ωB97M-V/C-PCM//B3LYP-D4 run on Ge-Si bond oxidation in an aqueous medium with HO2⁻ as the oxidant (SiGe represented by a GeH2(SiH3)-SiH3 cluster), 1 further explicit water, etchant at 1 mol/L, multistep oxidation (remark: this method missed its lab check; with so few waters the separated reactants lie too high, so the etchant seems too reactive) finished: complexation free energy at 25 °C (reactant complex minus separated reactants) = 33.8 kJ/mol, ΔG_TS1 relative to the sum of the isolated reactants (Si–O bond making, T = 25 °C) = 31.0 kJ/mol, ΔG (separated reactants → intermediate, bond uncleaved, T = 25 °C) = -21.2 kJ/mol, Gibbs energy of the second transition state relative to the separated reactants (Ge-O forms, Ge-Si breaks and O-O breaks, 25 °C) = 14.3 kJ/mol, Gibbs free energy of the product complex relative to the separated reactants at 25 °C = -427.0 kJ/mol
DFT-r2SCAN run on amorphous In-Ga-Zn-O (In:Ga:Zn = 4:2:3), O atom (bonded to 2 In and 2 Zn; 3.49 Å from the defect) at interstitial H (charge +1; as a hydroxyl; nearest metals Zn at 2.5 Å, In at 2.6 Å, Ga at 2.6 Å, In at 3.3 Å and Ga at 3.4 Å) (remark: such values missed their lab check; a learned potential made the glass; includes a lasting rearrangement of the glass) finished: C_Q(¹⁷O) = 1.32 MHz, asymmetry parameter η of the electric field gradient tensor = 0.57
CCSD(T)//PBE0-D3(BJ) run on gas-phase reaction [Zn(NCO)2]2 → 2 Zn(NCO)2 (remark: not checked against measurements) finished: enthalpy change of dissociation at 298 K = 123.6 kJ/mol
DFT-PBEsol run on otherwise H-saturated Si(110) surface, band of the bend of SiH bonded to three Si (the higher in wavenumber of 2 such; one mode per cell) at the reacting site before the step SiH3CH3(g) → SiH2CH3* + H* (at two bonded surface atoms (bare Si and bare Si)), 1.3 nm² cell (remark: not checked against measurements; rough, from few k-points) finished: per-cell infrared absorption intensity summed over x and y in the surface plane = 480 km/mol